Computed values

## α-tristrontium phosphate
DFT (r2SCAN) results
net magnetic moment μ: 0.00 Bohr magnetons per atom

## Bi2CdS4 (R-3m), neutral S vacancy
HSE06+D3 results
total magnetic moment change ΔM upon vacancy formation: 0.00 μ_B

## CaPtAl (Pnma, #62)
DFT (r2SCAN) results
mass density: 7.29 g cm⁻³
ΔE vs. competing phases: -17 meV per atom
atomisation energy per atom: 4.82 eV/atom
Fermi-level density of states: 0.42 per eV per atom

## terbium orthoferrite (TbFeO₃) (Pnma, #62), (121) surface
RPBE results
Ead of H using RPBE: -0.77 eV

## chalcopyrite InGaP₂
an optimally tuned hybrid with spin-orbit coupling results
calculated bandgap energy: 1.95 eV
experimental value: Ga0.5In0.5P (alloy, F-43m): band gap 1.92 eV (298 K, totally disordered alloy, near 1:1 Ga:In)

## ZrTi₂S (Cmcm, #63), (010) surface, slab: large
DFT (r2SCAN) results
H adsorption energy (r2SCAN): -1.29 eV
adsorption energy of OH calculated with the r²SCAN functional: -2.641 eV
atomic hydrogen adsorption energy minus OH adsorption energy from the r²SCAN meta-GGA: 1.35 eV

## Sc₂MoO₆ (P321, #150)
r2SCAN+U results
m*e along the lightest axis: 1.52 mₑ
heaviest principal electron mass: 2.56 mₑ
vertical energy gap from the conduction band edge to the next band up: 0.48 eV
smallest vertical gap to the next band up among states near the conduction band edge: 0.28 eV
magnitude of the exchange splitting of the conduction band edge: 0.00 eV
hole effective mass in the lightest direction: 3.57 mₑ

## Ta₄Ir (I4/m, #87), (210) surface
DFT (r2SCAN) results
surface energy γ: 2.76 J/m^2

## dinickel nitride (Ni₂N) (P4/mmm, #123), (110) surface
DFT (r2SCAN) results
F adsorption energy (r2SCAN): 0.083 eV

## Sr2Cd6Sn3 (P-62m)
DFT-PBEsol results
elastic shear modulus: 23 GPa
Young's modulus of elasticity: 58 GPa

## Cu₂HgIn₂S₅ (Cm, #8)
HSE06+D3 results
calculated direct band gap: 0.89 eV
calculated fundamental gap including spin–orbit effects: 0.89 eV
mass density: 5.56 g cm⁻³
ΔE vs. competing phases: 12 meV per atom

## Y₃MgIn₂ (Cmmm, #65)
r2SCAN+rVV10 results
average volume per atom: 26.3 Å^3/atom

## Er₂AlTe (Cmcm, #63)
DFT (r2SCAN) results
mass density: 7.74 g cm⁻³
ΔE vs. competing phases: -22 meV per atom
Fermi-level density of states: 0.59 per eV per atom

## LaAsTe (Pnma, #62), (111) surface
HSE06, as a correction to r2SCAN+rVV10 results
ionization energy (HSE06): 4.21 eV
depth of the HSE06 conduction band minimum below the vacuum level: 3.78 eV

## ScMgAl2 (P4/mmm)
BEEF-vdW results
mass density: 2.73 g cm⁻³
ΔE vs. competing phases: 28 meV per atom
Fermi-level density of states: 0.33 per eV per atom

## Ag3BiCl6 (R-3)
optB86b-vdW results
mass density: 4.82 g cm⁻³
ΔE vs. competing phases: 19 meV per atom

## ScAlSi (Cmcm)
DFT (r2SCAN) results
net magnetic moment μ: 0.00 Bohr magnetons per atom

## Cd2Si2As3P (C2)
hybrid DFT (HSE06) results
calculated direct band gap: 1.74 eV
calculated fundamental gap including spin–orbit effects: 1.70 eV

## ZnAl2GeN4 (Pmn21)
r2SCAN+rVV10 results
calculated bandgap energy: 3.54 eV

## LiBiGe₃Te₅ (Cm, #8)
DFT (r2SCAN) results
E_form: -0.24 eV/atom

## MgCd₃S₄ (P4̄3m, #215), vacancy on the S sublattice
the study of a defect in DD-RSH-CAM (with r2SCAN+rVV10's lattice and size correction) results
EC − ED (DD-RSH-CAM): 1.46 eV
distance of the deepest charge transition level from the closer band edge, calculated with DD-RSH-CAM: 1.46 eV

## Ag₃CuTa₁₂O₃₂ (P2, #3), non-spin-polarized
hybrid DFT (HSE06) results
calculated bandgap energy: 3.08 eV

## InGa₃₁O₄₈ (P1, #1)
r2SCANh results
net magnetic moment μ: 0.00 Bohr magnetons per atom

## Tl₂SeS (Fmmm, #69)
DD-r2SCANH with spin-orbit coupling results
Eg^dir − Eg (DD-r2SCANH): 0.41 eV

## La₄Pt₃Te (P6₃/mmc, #194)
r2SCAN+rVV10 results
K0: 74 GPa

## Hg3Cd8CrTe12 (P1)
r2SCANh results
net magnetic moment μ: 0.17 Bohr magnetons per atom

## TaW (Cmmm, #65), C interstitial
DFT (r2SCAN) results
binding energy Eb of one inserted C atom: 0.18 eV
relaxation volume Ω_rel of an interstitial carbon atom: 7.9 Å³
change in total cell magnetisation on addition of one carbon atom: 0.00 μ_B

## cubic Laves phase HfCr₂
DFT-PBEsol results
mass density: 10.91 g cm⁻³
ΔE vs. competing phases: -88 meV per atom
Fermi-level density of states: 0.55 per eV per atom
experimental value: HfCr2 (C14, P63/mmc): density 10.2 g/cm³

## Zr₅Sb₄ (P6₃/mcm, #193)
DFT-PBEsol results
average volume per atom: 21.5 Å^3/atom

## MnZr₇(P₂O₇)₈ (P1̄, #2)
PBE0 results
calculated bandgap energy: 4.21 eV

## Ta₂Ga (I4/mcm, #140)
DFT (r2SCAN) results
elastic shear modulus: 131 GPa
Young's modulus of elasticity: 324 GPa

## CdAlAsSe (Pca2₁, #29)
r2SCAN, without spin-orbit coupling, averaged at 300 K, over all directions results
⟨mh*⟩: 0.72 mₑ